Calculated properties

According to PBE, Mo₂W₂Nb [C2/m] has a shortest interatomic contact of 2.733 Å.
According to PBEsol, Al₃PAs₂ [Cc] has a shortest interatomic contact of 2.376 Å.
At the PBEsol level, ordered LiCl₀.₇₅Br₀.₂₅ [C2/m] shows a shortest interatomic contact of 2.499 Å.
According to PBEsol, PbSi3CGe3 [Cm] has a shortest interatomic contact of 1.904 Å.
According to PBE, ordered Ge₀.₅Si₀.₅O₂ [P2₁/c] has a shortest interatomic contact of 1.765 Å.
At the r2SCAN level, ordered Ga₀.₂Al₀.₈As [Cm] shows a shortest interatomic contact of 2.455 Å.
According to PBEsol, ordered W₀.₅Mo₀.₅Si₂ [P2₁/m] has a shortest interatomic contact of 2.582 Å.
At the PBEsol level, thortveitite-type In2Ge2O7 [C2/m] shows a shortest interatomic contact of 1.733 Å.
At the PBEsol level, AlGaS₃ [C2/m] shows a shortest interatomic contact of 2.229 Å.
According to PBEsol, Ir₂Co [C2/c] has a shortest interatomic contact of 2.564 Å.
At the LDA level, Al₅In₂ [C2/m] shows a shortest interatomic contact of 2.720 Å.
At the PBEsol level, W₆C₅ [C2/m] shows a shortest interatomic contact of 2.119 Å.
According to PBE, monoclinic HfO2 [P21/c] has a shortest interatomic contact of 2.052 Å.
At the PBE level, CoNiAl2 [P21] shows a shortest interatomic contact of 2.389 Å.
At the PBE level, HfTiO4 [P21/m] shows a shortest interatomic contact of 1.756 Å.
According to r2SCAN, GaAlO3 [Cc] has a shortest interatomic contact of 1.690 Å.
At the PBEsol level, ordered Ga₀.₆Al₀.₄P₀.₈As₀.₂ [Cm] shows a shortest interatomic contact of 2.354 Å.
At the PBEsol level, beta-CrCsCl₃ (remark: not the ground state) shows a shortest interatomic contact of 2.355 Å.